* IrPd2B (Pnma): DFT (r2SCAN) calculated VBM–CBM gap 0.00 eV
* BiNb3O10 (Fddd): hybrid DFT (HSE06) calculated VBM–CBM gap 2.20 eV
* Ca2RuO6 (P4_2/mnm): hybrid DFT (HSE06) calculated VBM–CBM gap 1.19 eV
* Sc15HfIrSi15O56 (C2): hybrid DFT (HSE06) calculated VBM–CBM gap 3.41 eV
* SrZn15S16 (P2_1): r²SCANh calculated VBM–CBM gap 3.40 eV
* vaterite LuBO3 (C2/c): r²SCAN0 calculated VBM–CBM gap 8.50 eV
* Ga4SnGeS2 (I-4): DFT (r2SCAN) calculated VBM–CBM gap 0.69 eV
* NaLi2Ge3SeS5 (P-1): HSEsol calculated VBM–CBM gap 2.64 eV
* Cu2MgHfTe4 (P-42m): HSE06 with spin-orbit coupling calculated VBM–CBM gap 2.17 eV
* Ba2CeOsO6 (Fm-3m): hybrid DFT (HSE06) calculated VBM–CBM gap 1.14 eV
* SrO2 (Immm): hybrid DFT (HSE06) calculated VBM–CBM gap 4.25 eV
* farringtonite Mg3(PO4)2 (P2_1/c): DD-r²SCANH calculated VBM–CBM gap 9.76 eV
* CuInZrSe2S (Pnma): hybrid DFT (HSE06) calculated VBM–CBM gap 0.74 eV
* Ni2PtAl3 (P-3m1): DFT (r2SCAN) calculated VBM–CBM gap 0.00 eV
* ZnAl2SnSb4 (I-4): hybrid DFT (HSE06) calculated VBM–CBM gap 0.85 eV
* Rb2Ba2Te3 (I213): hybrid DFT (HSE06) calculated VBM–CBM gap 2.93 eV